DFT results

1. rhombohedral OZr₃ (R3̄c), Siᵢ: r2SCAN meta-GGA binding energy (BE) of one additional Si atom -1.21 eV, lattice volume expansion due to a single silicon interstitial 18.6 Å3, M_tot(host cell + one Si atom) − M_tot(host cell) 0.00 Bohr magnetons
2. HfTa3B4 (Pmm2): r2SCAN meta-GGA formation energy from the elements -0.86 eV/atom
3. MgBe2Te3 (Cmc21), against: water: G0W0 from r²SCAN calculated G₀W₀ gap 3.77 eV
4. monoclinic Ag₂HgSe₂SnTe₂ (C2): r²SCAN+rVV10 formation energy from the elements -0.20 eV/atom
5. (111)-oriented tetragonal GaTaZn₂ surface (P4/mmm): the study of adsorption in BEEF-vdW (on RPBE's structures) BEEF-vdW ensemble uncertainty in the H adsorption energy 0.07 eV
6. NiCu4Al5 (C2/m): r2SCAN meta-GGA formation energy from the elements -0.31 eV/atom
7. (111)-oriented triclinic Pd₁₃Si₂ surface (P1̄): r2SCAN meta-GGA E_vac − EF 4.81 eV
8. NiCuGa4 (I4/mcm): r2SCAN meta-GGA mean atomic volume 14.6 Å³ per atom